First-principles data

[optB88-vdW//rev-vdW-DF2] the reaction Ir(CH2CHCHCH2)Cp(g) + N2H4(g) → Ir(s) + 9/2 C2H2(g) + 3 H2(g) + N2(g) (remark: this method missed its lab check, putting depositions too far uphill): electronic energy change of the reaction, ΔE = 8.20 eV, ΔG at 200 °C with each gas at 1 bar = 2.48 eV, ΔG at 300 °C with each gas at 1 bar = 1.50 eV, ΔG at 400 °C with each gas at 1 bar = 0.51 eV
[rev-vdW-DF2] the reaction Mo(N(CH3)2)4(g) → Mo(s) + 4 CH3NCH2(g) + 2 H2(g) (remark: this method missed its lab check, putting depositions too far uphill): electronic energy change of the reaction, ΔE = 3.22 eV, ΔG at 200 °C with each gas at 1 bar = -0.96 eV, ΔG at 300 °C with each gas at 1 bar = -1.69 eV, ΔG at 400 °C with each gas at 1 bar = -2.42 eV
[optB88-vdW//rev-vdW-DF2] reaction Ru(MeCp)2(g) + 32/3 H2(g) → Ru(s) + 19/6 C2H4(g) + 17/3 CH4(g) (remark: this method missed its lab check, putting depositions too far uphill): electronic energy change of the reaction, ΔE = -5.55 eV, ΔG at 200 °C with each gas at 1 bar = -3.27 eV, ΔG at 300 °C with each gas at 1 bar = -3.11 eV, ΔG at 400 °C with each gas at 1 bar = -2.91 eV
[RPBE//rev-vdW-DF2] reaction 1/2 [NiCl2]2(g) + 8 SiH2Cl2(g) → NiSi2(s) + 6 SiHCl3(g) + 5 H2(g) (remark: this method missed its lab check, putting depositions too far uphill): electronic energy change of the reaction, ΔE = -3.04 eV, ΔG at 200 °C with each gas at 1 bar = -3.87 eV, ΔG at 300 °C with each gas at 1 bar = -4.00 eV, ΔG at 400 °C with each gas at 1 bar = -4.15 eV